DFT results

We ran r2SCAN on LaSc2Ga2N5 (R-3m) and found that its average electron effective mass is 0.51 m_e.
When ordered Sc0.6In0.4N (I4/mmm) is calculated with MGGAC, the average electron effective mass is 0.36 m_e.
We ran r2SCAN on LuZn2SbSO5 (P1) and found that its average electron effective mass is 0.28 m_e.
When B5N4Sb (I-4) is calculated with HSE06, the average electron effective mass is 0.34 m_e.
When ordered CaS0.2Te0.8 (I-4m2) is calculated with PBEsol, the average electron effective mass is 0.35 m_e.
When RbPbI3 (I4/mcm) is calculated with PBEsol, the average electron effective mass is 0.17 m_e.
When BaSrBiTaO6 (R3) is calculated with r²SCAN+D3(BJ)-ATM, the average electron effective mass is 0.63 m_e.
We ran vdW-DF3-opt2 on Rb2AuBr (Fm-3m) and found that its average electron effective mass is 0.47 m_e.
When Ca3Zn5O8 (P3m1) is calculated with r²SCAN+rVV10, the average electron effective mass is 0.30 m_e.
We ran LDA on ordered NaSn0.5Ge0.5Br3 (R3) (remark: doubtful) and found that its average electron effective mass is 0.55 m_e.
When YInGe2O7 (C2) is calculated with r²SCAN+D3(BJ), the average electron effective mass is 0.36 m_e.
We ran LDA on Zn5Se4Te (R3m) and found that its average electron effective mass is 0.08 m_e.
We ran r2SCAN on ordered Mg0.25Cd0.5Hg0.25S (I-42m) and found that its average electron effective mass is 0.18 m_e.
When ordered Mg0.25Cd0.25Zn0.5Te (P-4m2) is calculated with mBJ, the average electron effective mass is 0.18 m_e.
We ran mBEEF on VIrPb (F-43m) and found that its average electron effective mass is 0.50 m_e.
We ran GAM on ordered In0.2Ga0.8P (Imm2) and found that its average electron effective mass is 0.12 m_e.
We ran HSE06 on KIrTe2 (P-3m1) and found that its average electron effective mass is 0.29 m_e.
We ran PBEsol on NaLi2Au3C6 (R32) and found that its average electron effective mass is 0.25 m_e.
When ordered BeMgS0.5Te1.5 (Pmm2) is calculated with GLLB-SC, the average electron effective mass is 0.39 m_e.
We ran PBEsol on KIF6 (R-3) (remark: doubtful) and found that its average electron effective mass is 2.84 m_e.
We ran PBEsol on LiCuInAlSe4 (I-4) and found that its average electron effective mass is 0.15 m_e.
We ran HSE06 on ordered PtSe0.25S0.75 (I-42m) (remark: doubtful) and found that its average electron effective mass is 1.04 m_e.
When Ba2SrZr3O9 (P3m1) is calculated with PBEsol, the average electron effective mass is 0.49 m_e.
When RbKAuSb (Ama2) is calculated with LDA, the average electron effective mass is 0.39 m_e.
When Hf2N2Se (P63/mmc) is calculated with PBEsol, the average electron effective mass is 0.42 m_e.
When La2GaSbTe6 (Cm) is calculated with rVV10 (remark: doubtful), the average electron effective mass is 0.39 m_e.
When ordered Cd0.4Hg0.2Zn0.4Te (R3m) is calculated with PBEsol (remark: doubtful: the gap is so narrow that the bands may be inverted), the average electron effective mass is 0.03 m_e.
We ran PBEsol on MgTlSbCl6 (P312) (remark: doubtful) and found that its average electron effective mass is 1.12 m_e.
We ran SCAN on Li4MgZn3As4 (P-43m) and found that its average electron effective mass is 0.10 m_e.
We ran OFR2 on Rb2SnH6 (P-3m1) and found that its average electron effective mass is 0.40 m_e.
We ran HISS on AgScSe2 (I-42d) and found that its average electron effective mass is 0.84 m_e.
When InAl2As3 (Pmn2_1) is calculated with r²SCAN+D3(BJ), the average electron effective mass is 0.15 m_e.